First-principles data

We ran vdW-DF3-opt2 on NaCl-type NaBr and found that its TO phonon at Γ is 143 cm⁻¹. In the lab, it shows a zone-centre TO phonon of 134 cm⁻¹ (infrared reflectivity oscillator fit).
We ran revPBE on spinel CdCr2O4 (remark: the highest polar mode's) and found that its TO phonon at Γ is 544 cm⁻¹.
We ran r²SCANh on MgAl2O4 spinel [Fd-3m] (remark: the highest polar mode's) and found that its TO phonon at Γ is 683 cm⁻¹.
When wittichenite BiCu3S3 is calculated with B3LYP (remark: the highest polar mode's), the TO phonon at Γ is 327 cm⁻¹.
We ran r²SCAN+D3 on calcite-type FeBO3 [R-3c] (remark: D3 may have made this false; the highest polar mode's) and found that its TO phonon at Γ is 1198 cm⁻¹.
When cubic BAs is calculated with PBE+D3, the TO phonon at Γ is 698 cm⁻¹. Experiment gives it a zone-centre TO phonon of 695 cm⁻¹ (zinc blende, Raman scattering).
When Mn3O4 [I41/amd] is calculated with PBEsol+U, on the crystal relaxed again in that (remark: the highest polar mode's), the TO phonon at Γ is 593 cm⁻¹.
When rock-salt LiBr [Fm-3m] is calculated with AM05, the TO phonon at Γ is 157 cm⁻¹. In the lab, it shows a zone-centre TO phonon of 170.9 cm⁻¹ (300 K).
We ran r²SCAN+rVV10 on rock-salt CdO and found that its TO phonon at Γ is 275 cm⁻¹. Measurements on CdO (Fm-3m) find a zone-centre TO phonon of 270 cm⁻¹ (cubic).
We ran vdW-DF-cx on cubic GaN and found that its TO phonon at Γ is 534 cm⁻¹. In the lab, it shows a zone-centre TO phonon of 555 cm⁻¹ (zincblende, 298 K, Raman).
We ran RPBE on sulvanite (Cu3VS4) (remark: the highest polar mode's) and found that its TO phonon at Γ is 428 cm⁻¹.
When pyrophanite (MnTiO3) [R-3] is calculated with B3LYP (remark: the highest polar mode's), the TO phonon at Γ is 683 cm⁻¹.
When 3C-SiC is calculated with PET-MAD, harmonic, on a structure that the potential relaxed and DFT didn't, the TO phonon at Γ is 755 cm⁻¹. Measurements on it find a zone-centre TO phonon of 796.2 cm⁻¹ (cubic, 298 K, Raman scattering).
We ran hybrid DFT (HSE06) on ilmenite-type NiTiO3 (remark: the highest polar mode's) and found that its TO phonon at Γ is 704 cm⁻¹.
When rock-salt PbSe is calculated with PET-OMat, harmonic, on a structure that the potential relaxed and DFT didn't, the TO phonon at Γ is 26.9 cm⁻¹. As measured, it has a zone-centre TO phonon of 5.5 meV (rock-salt).
We ran rVV10 on fluorite-type SrCl2 and found that its TO phonon at Γ is 145 cm⁻¹. Measurements on it find a zone-centre TO phonon of 147 cm⁻¹ (fluorite).